Computed values

strontium silver barium oxide (SrAg4BaO4) (C2), lattice fixed to that of SrAg4PbO4 / r2SCAN+rVV10 / calculated minimum direct energy gap 1.778 eV